L12 AuAg3 (space group Pm-3m) by PBEsol → density of states N(E) averaged over approximately E_F ± 0.4 eV 0.267 states/eV per atom
WNbSe₂S₂ (space group Pm, no. 6) by PBE+D3(BJ) (remark: doubtful) → density of states N(E) averaged over approximately E_F ± 0.4 eV 0.455 states/eV per atom
NbWS3Se (space group P3m1), neutral W vacancy, 24-atom cell by PBE+D3(BJ) → density of states N(E) averaged over approximately E_F ± 0.4 eV 0.631 states/eV per atom
WSiC₂ (space group R3m, no. 160), neutral silicon-site vacancy, 28 atoms/cell by PBE → density of states N(E) averaged over approximately E_F ± 0.4 eV 0.369 states/eV per atom
delta-TiH2 (space group Fm-3m), F substituting for H, 1 in 16 by PBEsol → density of states N(E) averaged over approximately E_F ± 0.4 eV 0.528 states/eV per atom
lautite (CuAsS) by r2SCAN → density of states N(E) averaged over approximately E_F ± 0.4 eV 0.077 states/eV per atom
α-tungsten silicide, +2% biaxial strain in the (001) plane by AM05 → density of states N(E) averaged over approximately E_F ± 0.4 eV 0.124 states/eV per atom
PdCeMg (space group P-62m, no. 189) by PBEsol → density of states N(E) averaged over approximately E_F ± 0.4 eV 3.066 states/eV per atom, spin polarization near E_F 48.27 %, largest single-site spin moment (m_max) 0.626 μB